Calculated properties

crystal & space group & system & theory & remark & E$_{surf}$ [J m⁻²] & experimental value \\
\hline
(10$\bar{1}$0)-oriented wurtzite ZnO surface & P6$_{3}$mc, no. 186 & 8.4 Å thick film & GGA-PBEsol & - & 0.99 & - \\
CoAl intermetallic & R$\bar{3}$m, no. 166 & (11$\bar{2}$0) face, 6.7 Å thick film & GGA-PBEsol & - & 2.12 & - \\
(111)-oriented antifluorite Li$_{2}$O surface & - & 5.3 Å thick film & rigid-ion Morse (force field) & - & 0.65 & - \\
(110)-oriented zircon-type ZrSiO$_{4}$ surface & - & 7.1 Å thick film & GGA-PBE & - & 1.11 & - \\
GeSnO4 & Cmmm & (010) surface, 9.8 Å film & rigid-ion Morse (force field) & - & 1.95 & - \\
Ag & R-3m & (11-20) surface, 5.7 Å film & LDA & doubtful: it includes the strain energy of another functional's geometry & 1.50 & Ag (Fm-3m): mean surface energy 1.14 J/m² (crystal-vapour) \\
(010)-oriented MnP-type PtSi surface & - & 5.5 Å thick film & CHGNet 0.3.0 (machine-learned potential) & - & 0.80 & - \\
In2AlAs3 & I-4m2 & (100) surface, 8.4 Å film & GGA-PBEsol & - & 0.62 & - \\
AgCu$_{2}$Al$_{3}$O$_{6}$ (silver copper aluminum oxide) & C2/m, no. 12 & (100) face, 6.5 Å thick film & MACE-MPA-0 (machine-learned potential) & - & 2.36 & - \\
InAl2P2As & P3m1 & (11-20) surface, 10.0 Å film & LDA & doubtful: it includes the strain energy of another functional's geometry & 0.92 & - \\
(110)-oriented cubic AlP surface & - & 13.6 Å thick film & GGA-PBEsol & doubtful: it includes the strain energy of another functional's geometry & 0.99 & - \\
HgMgS2 & P4/mmm & (110) surface, 5.3 Å film & GGA-PBEsol & - & 0.34 & - \\
Ni2Al5 & C2/m & (100) surface, 4.4 Å film & r²SCAN & doubtful: it includes the strain energy of another functional's geometry & 1.26 & - \\
(11$\bar{2}$0)-oriented ordered NaTa$_{0.5}$Nb$_{0.5}$O$_{3}$ surface & R$\bar{3}$, no. 148 & 5.5 Å thick film & MACE-MPA-0 (machine-learned potential) & - & 0.70 & - \\
(10$\bar{1}$0)-oriented Ga$_{3}$PAs$_{2}$ surface & P6$_{3}$mc, no. 186 & 6.8 Å thick film & PET-MAD-S 1.6 (machine-learned potential) & - & 0.62 & - \\
(001)-oriented pyrite FeS$_{2}$ surface & - & 7.9 Å thick film & LDA & doubtful & 1.60 & - \\
HfO2 & P42/nmc & (100) surface, 5.3 Å film & r²SCAN & - & 2.04 & - \\
ScGa3C3 & P-6m2 & (11-20) surface, 3.4 Å film & LDA & doubtful: it includes the strain energy of another functional's geometry & 0.71 & - \\
wurtzite MgO & P63mc & (10-10) surface, 8.6 Å film & GGA-PBEsol & - & 1.38 & MgO (Fm-3m): surface energy 1.2 J/m² (298 K) \\
NbS$_{2}$ (niobium sulfide) & I4$_{1}$/amd, no. 141 & (001) face, 7.2 Å thick film & PET-MAD-S 1.6 (machine-learned potential) & - & 0.69 & - \\
(11$\bar{2}$0)-oriented PdNiSeTe surface & P3m1, no. 156 & 7.9 Å thick film & GGA-PBE & - & 0.40 & - \\
(111)-oriented cubic YSn$_{3}$ surface & - & 10.7 Å thick film & GGA-PBEsol & - & 0.51 & - \\
RuPd$_{2}$NiGe$_{2}$ (ruthenium palladium nickel germanide) & P4/nmm, no. 129 & (100) face, 3.6 Å thick film & GGA-PBE & - & 1.44 & - \\
(10$\bar{1}$0)-oriented wurtzite GaN surface & P6$_{3}$mc, no. 186 & 11.2 Å thick film & vdW-DF-cx & doubtful: it includes the strain energy of another functional's geometry & 1.87 & - \\
ZrPtSi$_{2}$ (zirconium platinum silicide) & Pmc2$_{1}$, no. 26 & (010) face, 20.8 Å thick film & GGA-PBE & doubtful: it includes the strain energy of another functional's geometry & 2.32 & - \\
MnCoSi (manganese cobalt silicide) & Pnma, no. 62 & (100) face, 11.2 Å thick film & MACE-MPA-0 (machine-learned potential) & - & 2.27 & - \\
Pb3SSe2 & Immm & (010) surface, 6.0 Å film & r²SCAN & - & 0.15 & - \\
(100)-oriented ordered Ga$_{0.4}$Al$_{0.6}$Sb surface & C2, no. 5 & 19.4 Å thick film & RPBE & doubtful: it includes the strain energy of another functional's geometry & 0.67 & - \\
MgAg2Al & Fm-3m & (110) surface, 6.9 Å film & PET-MAD-S 1.6 (machine-learned potential) & - & 0.94 & - \\
(11$\bar{2}$0)-oriented In$_{3}$PSb$_{2}$ surface & P3m1, no. 156 & 4.5 Å thick film & PET-MAD-S 1.6 (machine-learned potential) & - & 0.40 & - \\
VAlO$_{3}$ (vanadium aluminum oxide) & R$\bar{3}$, no. 148 & (0001) face, 9.1 Å thick film & GGA-PBE & doubtful: it includes the strain energy of another functional's geometry & 1.65 & - \\
MgZn$_{2}$O$_{3}$ (magnesium zinc oxide) & P3m1, no. 156 & (11$\bar{2}$0) face, 9.7 Å thick film & GGA-PBEsol & - & 1.16 & - \\